{"compound": "rhombohedral Cd4S4TeZn", "space_group": "No. 160", "system": "(11-20) facet, 8.3 Å thick film", "method": "HSE06 hybrid DFT", "calculated smallest direct gap [eV]": 2.273}
{"compound": "monoclinic MoS4Te2W2", "space_group": "No. 8", "system": "2D form, 1 monolayer", "method": "SG4", "calculated band gap [eV]": 1.52}
{"compound": "rhombohedral As2CuK2Rb3", "space_group": "No. 166", "method": "HSE06 hybrid DFT", "elastic constant C44 [GPa]": 4.58, "Poisson's ratio (Hill average)": 0.296, "longitudinal speed of sound in a polycrystal [km/s]": 2.925, "transverse speed of sound in a polycrystal [km/s]": 1.575, "elastic Debye temperature [K]": 162.5}
{"compound": "Sc2Ir3Rh3B4", "space_group": "P2/m", "system": "Pd substituting for Rh (site 1 of 3), 1 in 6", "method": "r2SCAN+SOC", "remark": "doubtful: it includes the strain energy of another functional's geometry", "substitution energy [eV]": 0.63}